Task: estimate the rev-vdW-DF2 result for interstitially dissolved C in the subsurface region of CoSi2(110) terminated by Co and Si (1.2 C atoms/nm², lowest-energy site 2.15–4.3 Å below the surface) (remark: metastable, as a structure with a displaced host atom lies lower).
Answer: C z-coordinate relative to the top atoms of the clean slab (positive towards vacuum) -2.70 Å, closest carbon–silicon contact distance 1.80 Å, closest carbon–cobalt contact distance 1.82 Å and Bader net atomic charge Q(C) -1.66 e

Task: estimate the rev-vdW-DF2 result for the C_Rh defect 3.7 Å below the Rh(100) surface (carbon relaxes away from the ideal site).
Answer: C z-coordinate relative to the top atoms of the clean slab (positive towards vacuum) -3.72 Å, off-centre displacement of the carbon atom 1.86 Å, closest carbon–rhodium contact distance 1.97 Å, Bader net atomic charge Q(C) -0.46 e and maximum atomic displacement d_max in the host 0.10 Å